Calculated properties

compound; case; functional; remark; binding energy Eb of the zirconium 3d5/2 level with respect to the vacuum level of the surface without adsorbates (calibrated to one measured line) [eV]
hydroxylated (-111) surface of monoclinic ZrO2 with 4.5 bridging OH groups per nm²; "surface Zr atom (bonded to 6 O, and to N of the adsorbate; 1.3 Å below the adsorbate-free surface's top heavy atom) beside the adsorbed product of the step O-H* + O-Zr(NMe2)3* → (O)2Zr(NMe2)2* + HNMe2 (earlier: Zr(NMe2)4 binds at O-H and loses NMe2 as HNMe2), surface concentration Γ = 0.75 nm⁻²"; HSE06 ΔSCF on r2SCAN+rVV10 geometries; "its lab check passed, but had no case like this; its calibration, in a metal, may not carry over; the product may have lower forms; less sure for a transition metal in a compound"; 186.00
α-cristobalite SiO2(101) with 4.9 single silanols per nm²; "Zr atom (in Cl2Zr; bonded to 2 Cl, and to 2 O of the surface) of the adsorbed product of the step O-H* + O-ZrCl3* → (O)2ZrCl2* + HCl (earlier: ZrCl4 binds at O-H and loses Cl as HCl), coverage 0.61 per nm²"; r2SCAN ΔSCF on r2SCAN+rVV10 geometries; "its lab check passed, but had no case like this; its calibration, in a metal, may not carry over; the product may have lower forms; less sure for a transition metal in a compound"; 188.51
bare Ge(100) in the p(2×2) buckled-dimer reconstruction; Zr atom (bonded to 4 Cl, and to Ge of the surface) of intact adsorbed ZrCl4, surface concentration Γ = 0.78 nm⁻²; r2SCAN ΔSCF on r2SCAN+rVV10 geometries; "its lab check passed, but had no case like this; its calibration, in a metal, may not carry over; less sure, as electrons probably drifted into a level that the hole pulls down; less sure for a transition metal in a compound"; 186.22